Simulation summary

Task: estimate the r²SCAN-D4/SMD//B3LYP-D4 result for HF-mediated Si–N bond scission in the SiCN model cluster Si(CH3)(NH2)2-NHSiH3 in water (3 further explicit waters, etchant at 1 mol/L, associative path) (remark: this method missed its lab check).
Answer: ΔG(separated reactants → adduct IM3) at 25 °C -53.8 kJ/mol, ΔG‡ of TS4 measured from the separated reactants (Si–F bond-forming step, 25 °C) -12.9 kJ/mol, Gibbs free energy change from the separated reactants to the fourth intermediate (an adduct) at 25 °C -44.8 kJ/mol, Gibbs free energy of the fifth intermediate (adduct) relative to the separated reactants at 25 °C -9.0 kJ/mol, Gibbs energy of the sixth transition state relative to the separated reactants (H transfer, 25 °C) -10.0 kJ/mol and free energy of the sixth intermediate, an adduct, with respect to the isolated reactants at 25 °C -14.8 kJ/mol

Task: estimate the r²SCAN-D4/SMD//B3LYP-D4 result for the scission of the Si-N bond of Si(OH)3-NHSiF3 (a Si3N4 model cluster) by HF2⁻ in aqueous solution (3 further explicit waters, etchant at 1 mol/L, associative path) (remark: this method missed its lab check).
Answer: ΔG(separated reactants → adduct IM3) at 25 °C 7.5 kJ/mol, Gibbs free energy of the fourth transition state (Si-N bond cleavage) relative to the separated reactants at 25 °C 9.8 kJ/mol and G_rel of the product complex (25 °C, reference: infinitely separated reactants) -32.8 kJ/mol

Q: What does ωB97M-V/SMD//B3LYP-D4 give for the aqueous cleavage of the Si-N bond of Si(OH)3-N(SiH3)2 (a cluster model of silicon nitride) by HF with H3PO4 (3 further explicit waters, etchant at 1 mol/L, its parts already together, associative path) (remark: this method missed its lab check)?
A: The ΔG(separated reactants → adduct IM3) at 25 °C is 35.4 kJ/mol, the ΔG‡ of TS4 (H transfer) measured from the separated reactants at 25 °C is 41.9 kJ/mol, the Gibbs free energy change from the separated reactants to the fourth intermediate (an adduct) at 25 °C is 7.0 kJ/mol, the ΔG of TS5 (Si–N cleavage) vs. separated reactants at 25 °C is 8.3 kJ/mol and the G_rel of the product complex (25 °C, reference: infinitely separated reactants) is -30.1 kJ/mol.

Task: estimate the ωB97M-V/SMD//B3LYP-D4 result for the scission of the Si-N bond of Si(OH)3-NH2 (a Si3N4 model cluster) by OH⁻ in aqueous solution (3 further explicit waters, etchant at 1 mol/L, associative path) (remark: this method missed its lab check).
Answer: ΔG(separated reactants → adduct IM3) at 25 °C -9.1 kJ/mol, Gibbs free energy of the fourth transition state (Si-N bond cleavage) relative to the separated reactants at 25 °C -8.0 kJ/mol and G_rel of the product complex (25 °C, reference: infinitely separated reactants) -50.1 kJ/mol

Task: estimate the ωB97M-V/SMD//B3LYP-D4 result for the scission of the Si-N bond of Si(NH2)3-NHSi(OH)3 (a Si3N4 model cluster) by HF2⁻ in aqueous solution (3 further explicit waters, etchant at 1 mol/L, associative path) (remark: this method missed its lab check).
Answer: ΔG(separated reactants → adduct IM3) at 25 °C -5.2 kJ/mol, Gibbs free energy of the fourth transition state (Si-N bond cleavage) relative to the separated reactants at 25 °C -2.2 kJ/mol and G_rel of the product complex (25 °C, reference: infinitely separated reactants) -58.0 kJ/mol

Task: estimate the r²SCAN-D4/SMD//B3LYP-D4 result for the wet-etch step in which aqueous H2O2 breaks the Zr-O bond of the ZrO2 cluster model Zr(OH)3-OZr(OH)3 while keeping its own O-O bond (3 further explicit waters, etchant at 1 mol/L, a path on which the metal first binds the new group) (remark: this method missed its lab check; includes the metal's uptake of water; the metal may hold too few waters; forms with a further bridge, which can be much lower, were left out).
Answer: IM3 free energy (ΔG) measured from the separate reactants at 25 °C with a new group other than water attached to the metal before bond cleavage -105.2 kJ/mol, Gibbs free energy of the fourth transition state (Zr-O bond cleavage) relative to the separated reactants at 25 °C -48.4 kJ/mol and G_rel of the product complex (25 °C, reference: infinitely separated reactants) -80.9 kJ/mol

Task: estimate the LC-ωPBE-D3(BJ)/SMD//B3LYP-D4 result for Si–N bond cleavage in the silicon oxynitride cluster model Si(OSiH3)2(NH2)-NHSiH3 by HF2⁻ in aqueous solution (3 further explicit waters, etchant at 1 mol/L, associative path) (remark: this method missed its lab check).
Answer: ΔG(separated reactants → adduct IM3) at 25 °C 8.4 kJ/mol, ΔG‡ of TS4 (H transfer) measured from the separated reactants at 25 °C 21.5 kJ/mol, Gibbs free energy change from the separated reactants to the fourth intermediate (an adduct) at 25 °C 23.1 kJ/mol, ΔG of TS5 (Si–N cleavage) vs. separated reactants at 25 °C 30.8 kJ/mol and G_rel of the product complex (25 °C, reference: infinitely separated reactants) -40.8 kJ/mol

Q: What does DLPNO-CCSD(T)/CBS//B3LYP-D4 plus ωB97M-V/SMD solvation give for HF-induced splitting of Si(OSiH3)(OH)2-OSiH3 (SiO2 model cluster) at its Si–O bond with H3O⁺ as co-reactant under aqueous conditions (3 further explicit waters, etchant at 1 mol/L, its parts already together, associative path) (remark: this method missed its lab check)?
A: The ΔG(separated reactants → adduct IM3) at 25 °C is 38.5 kJ/mol, the Gibbs free energy of the fourth transition state (Si-O bond cleavage) relative to the separated reactants at 25 °C is 41.5 kJ/mol and the G_rel of the product complex (25 °C, reference: infinitely separated reactants) is 18.6 kJ/mol.

Q: What does ωB97M-V/SMD//B3LYP-D4 give for the H2SO4-facilitated splitting of the Si–N linkage of SiF3-N(SiH3)2 (a molecular model of silicon nitride) by water in aqueous media (3 further explicit waters, etchant at 1 mol/L, its parts already together, associative path) (remark: this method missed its lab check)?
A: The ΔG(separated reactants → adduct IM3) at 25 °C is -4.4 kJ/mol, the Gibbs energy of the fourth transition state relative to the separated reactants (Si-O breaks and 2 H transfers, 25 °C) is 39.1 kJ/mol, the Gibbs free energy change from the separated reactants to the fourth intermediate (an adduct) at 25 °C is 12.5 kJ/mol, the ΔG of TS5 (Si–N cleavage) vs. separated reactants at 25 °C is 22.6 kJ/mol and the G_rel of the product complex (25 °C, reference: infinitely separated reactants) is -15.2 kJ/mol.

Task: estimate the ωB97M-V/C-PCM//B3LYP-D4 result for the aqueous cleavage of the Ga-O bond of Ga(OH)2(H2O)-OSi(OH)3 (a cluster model of a silicate of Ga) by HF2⁻ (3 further explicit waters, etchant at 1 mol/L, a path on which the metal first binds the new group) (remark: this method missed its lab check; includes the metal's uptake of water; the metal may hold too few waters; forms with a further bridge, which can be much lower, were left out).
Answer: IM3 free energy (ΔG) measured from the separate reactants at 25 °C with a new group other than water attached to the metal before bond cleavage -46.2 kJ/mol, Gibbs free energy of the fourth transition state (Ga-O bond cleavage) relative to the separated reactants at 25 °C -38.0 kJ/mol and G_rel of the product complex (25 °C, reference: infinitely separated reactants) -41.7 kJ/mol

Q: What does DLPNO-CCSD(T)/CBS//B3LYP-D4 plus ωB97M-V/SMD solvation give for Si nitride Si-N bond cleavage by F⁻ (Si(NH2)2F-NHSiH3 cluster, water as solvent) (2 further explicit waters, etchant at 1 mol/L, associative path) (remark: this method missed its lab check)?
A: The ΔG(separated reactants → adduct IM3) at 25 °C is 17.1 kJ/mol, the Gibbs free energy change from the separated reactants to the fourth intermediate (an adduct) at 25 °C is 54.0 kJ/mol, the Gibbs energy of the fifth transition state relative to the separated reactants (Si-N breaks and H transfer, 25 °C) is 62.2 kJ/mol and the G_rel of the product complex (25 °C, reference: infinitely separated reactants) is -26.0 kJ/mol.

Task: estimate the r²SCAN-D4/SMD//B3LYP-D4 result for the attack of aqueous F⁻, accompanied by NH4⁺, on SiO2 (modeled by the Si(OSiH3)2F-OSiH3 cluster) with rupture of the Si–O bond (3 further explicit waters, etchant at 1 mol/L, its parts already together, associative path) (remark: this method missed its lab check).
Answer: ΔG(separated reactants → adduct IM3) at 25 °C 49.8 kJ/mol, Gibbs free energy change from the separated reactants to the fourth intermediate (an adduct) at 25 °C 47.7 kJ/mol, Gibbs free energy of the fourth transition state (Si-O bond cleavage) relative to the separated reactants at 25 °C 56.1 kJ/mol and G_rel of the product complex (25 °C, reference: infinitely separated reactants) 14.7 kJ/mol